Computed values

We ran PBEsol on HfTi₂Nb₃N₆ (hafnium titanium niobium nitride) [C2/m, monoclinic] (+2% uniaxial strain parallel to [001]) and found that its maximum first-shell bond length around niobium is 2.256 angstrom and its ⟨ε_⊥⟩ is -0.588 %.
When YNbPtZn [Pm] (+1% biaxial strain in the (001) plane) is calculated with PBE, the maximum first-shell bond length around niobium is 3.447 angstrom and the perpendicular strain ε_⊥ along the (001) normal is -1.199 %.
We ran PBEsol on TaNbO₅ (tantalum niobium oxide) [Pm, monoclinic] (under biaxial strain of -0.8% in the (001) plane) and found that its maximum first-shell bond length around niobium is 2.251 angstrom and its perpendicular strain ε_⊥ along the (001) normal is 0.548 %.
When NbVO5 [Pmn21] (-2% uniaxial strain along [010]) is calculated with r2SCAN, the maximum first-shell bond length around niobium is 1.946 angstrom and the ⟨ε_⊥⟩ is 0.339 %.
We ran LDA on ordered Ta₀.₅Nb₀.₅N [Cm, monoclinic] (-1.2% uniaxial strain parallel to [001]) and found that its maximum first-shell bond length around niobium is 2.152 angstrom and its ⟨ε_⊥⟩ is 0.323 %.
We ran PBE on Ti2MoNbRu4 [Pmmm] (-3.6% biaxial strain in the (100) plane) and found that its maximum first-shell bond length around niobium is 3.162 angstrom and its perpendicular strain ε_⊥ along the (100) normal is 4.044 %.
We ran PBE on the Nb-W-Mo compound NbWMo₂ [P2/m, monoclinic] (under biaxial strain of +2% in the (001) plane) and found that its maximum first-shell bond length around niobium is 2.827 angstrom and its perpendicular strain ε_⊥ along the (001) normal is -1.791 %.
When ZrNbN₂ (zirconium niobium nitride) [Imma, orthorhombic] is calculated with r2SCAN, the maximum first-shell bond length around niobium is 2.249 angstrom.
When the Nb-Sn compound NbSn₂ [Fddd, orthorhombic] (+2.4% uniaxial strain parallel to [001]) is calculated with PBEsol, the maximum first-shell bond length around niobium is 2.971 angstrom and the ⟨ε_⊥⟩ is -0.561 %.
When the Nb-W compound NbW₄ [Fmmm, orthorhombic] is calculated with PBEsol, the maximum first-shell bond length around niobium is 2.798 angstrom.
When Pb₂ScNbO₆ (lead scandium niobium oxide) [Amm2, orthorhombic] (+1.5% uniaxial strain parallel to [100]) is calculated with PBEsol, the maximum first-shell bond length around niobium is 1.969 angstrom and the ⟨ε_⊥⟩ is -0.474 %.
When TaNb₂V₃N₆ (tantalum niobium vanadium nitride) [Pm, monoclinic] (-1% uniaxial strain parallel to [010]) is calculated with PBEsol, the maximum first-shell bond length around niobium is 2.229 angstrom and the ⟨ε_⊥⟩ is 0.226 %.
When Nb₃WO₈ (niobium tungsten oxide) [Cmmm, orthorhombic] (under biaxial strain of +1% in the (010) plane) is calculated with r2SCAN, the maximum first-shell bond length around niobium is 2.128 angstrom and the perpendicular strain ε_⊥ along the (010) normal is -0.392 %.
When NbTa3P4 [Pm] (-2.4% uniaxial strain along [100]) is calculated with PBE, the maximum first-shell bond length around niobium is 2.694 angstrom and the ⟨ε_⊥⟩ is 0.690 %.
We ran PBEsol on NbWO₄ (niobium tungsten oxide) [Cmmm, orthorhombic] and found that its maximum first-shell bond length around niobium is 2.065 angstrom.
We ran PBE on Nb5O12 [C2] (-0.8% biaxial strain in the (100) plane) and found that its maximum first-shell bond length around niobium is 2.130 angstrom and its perpendicular strain ε_⊥ along the (100) normal is 0.799 %.
When TiNb3O8 [Immm] is calculated with r2SCAN, the maximum first-shell bond length around niobium is 2.171 angstrom.
We ran PBE on Nb₈C₃N₅ [Pmmm, orthorhombic] (under biaxial strain of +1% in the (001) plane) and found that its maximum first-shell bond length around niobium is 2.279 angstrom and its perpendicular strain ε_⊥ along the (001) normal is -1.024 %.
We ran PBEsol on TaNbCN [Pm, monoclinic] (under biaxial strain of +1% in the (001) plane) and found that its maximum first-shell bond length around niobium is 2.275 angstrom and its perpendicular strain ε_⊥ along the (001) normal is -0.558 %.
When ordered HfTa₁.₅Nb₀.₅C₃ [Pm, monoclinic] (under biaxial strain of -2% in the (001) plane) is calculated with r2SCAN, the maximum first-shell bond length around niobium is 2.238 angstrom and the perpendicular strain ε_⊥ along the (001) normal is 1.245 %.
We ran PBEsol on TaNb3S8 [P2/m] (-1.5% biaxial strain in the (001) plane) and found that its maximum first-shell bond length around niobium is 2.489 angstrom and its perpendicular strain ε_⊥ along the (001) normal is 1.526 %.
We ran PBEsol on ScHf2Nb [Pmm2] (-2% biaxial strain in the (001) plane) and found that its maximum first-shell bond length around niobium is 3.177 angstrom and its perpendicular strain ε_⊥ along the (001) normal is 2.000 %.
We ran PBE+D3(BJ) on NbPtS4 [P2/m] (at 2 GPa) and found that its maximum first-shell bond length around niobium is 2.478 angstrom and its relative volume change is -4.281 %.
When FeNbO4 [Cmmm] (-1% biaxial strain in the (001) plane) is calculated with PBEsol (remark: not the ground state), the maximum first-shell bond length around niobium is 1.996 angstrom and the perpendicular strain ε_⊥ along the (001) normal is 0.650 %.
When the Nb-W-Mo compound NbW₂Mo [Pmmm, orthorhombic] (under biaxial strain of -1.5% in the (001) plane) is calculated with PBE, the maximum first-shell bond length around niobium is 2.794 angstrom and the perpendicular strain ε_⊥ along the (001) normal is 1.363 %.
We ran r2SCAN on the Nb-Ta-Ru-Co compound NbTaRuCo₅ [Pmm2, orthorhombic] (under an applied pressure of 2.5 GPa) and found that its maximum first-shell bond length around niobium is 2.612 angstrom and its relative volume change is -0.917 %.
When TaNb₂N₃ (tantalum niobium nitride) [Cm, monoclinic] (under biaxial strain of -2.4% in the (001) plane) is calculated with r2SCAN, the maximum first-shell bond length around niobium is 2.279 angstrom and the perpendicular strain ε_⊥ along the (001) normal is 1.479 %.
We ran PBE on Hf₃NbO₈ (hafnium niobium oxide) [Pmm2, orthorhombic] (-0.75% uniaxial strain parallel to [001]) and found that its maximum first-shell bond length around niobium is 2.045 angstrom and its ⟨ε_⊥⟩ is 0.074 %.
We ran PBEsol on ordered Ta₀.₁₂₅Nb₀.₈₇₅C [P2/m, monoclinic] (under biaxial strain of +2% in the (001) plane) and found that its maximum first-shell bond length around niobium is 2.252 angstrom and its perpendicular strain ε_⊥ along the (001) normal is -1.417 %.
We ran PBE+D3(BJ) on InNbP2I2 [P2/m] (at 1.5 GPa) and found that its maximum first-shell bond length around niobium is 2.439 angstrom and its relative volume change is -3.907 %.
When NbMo3S8 [Imm2] (-1% biaxial strain in the (001) plane) is calculated with PBE+D3(BJ), the maximum first-shell bond length around niobium is 2.444 angstrom and the perpendicular strain ε_⊥ along the (001) normal is 0.285 %.